Task: estimate the PBEsol result for Na3LiZn2Ge2Se8 in P1.
Answer: bulk modulus 29 GPa

Q: What does PET-OMAD-S (machine-learned potential) give for ZrIrSb in F-43m?
A: The bulk modulus is 172 GPa.

Q: What does PBEsol give for Ca2SbPtN2 in Pmmm?
A: The bulk modulus is 88 GPa.

Q: What does HSE06 give for ScPdNiIn in F-43m?
A: The bulk modulus is 127 GPa.

Q: What does PET-MAD-S 1.6 (machine-learned potential) give for ScZr4In in Cmmm?
A: The bulk modulus is 73 GPa.

Task: estimate the PBEsol result for Na2Zn2PAs in P-6m2.
Answer: bulk modulus 41 GPa

Q: What does PET-MAD-S 1.6 (machine-learned potential) give for Sc4AuZn3 in P4/mmm?
A: The bulk modulus is 82 GPa.

Task: estimate the HSE03+SOC result for LiSr2AuO4 in P4/mmm.
Answer: bulk modulus 95 GPa

Q: What does LDA give for Cd2SnSiBi4 in I-4?
A: The bulk modulus is 43 GPa.

Task: estimate the PBEsol result for SrHfSi2O7 in Cmcm.
Answer: bulk modulus 95 GPa

Task: estimate the PBEsol result for SnGe2Si2 in Imm2.
Answer: bulk modulus 70 GPa

Task: estimate the HISS result for Ba3Sc2Cu2O5Te2 in I4/mmm.
Answer: bulk modulus 82 GPa